DFT results

With r2SCAN+rVV10 with HSE06 band edges, we obtain for rhombohedral LiRhO<sub>2</sub>(10-14) grown on cubic GeTe(100) a valence offset (film less substrate) of -1.42 eV and a conduction offset (film less substrate) of 1.68 eV.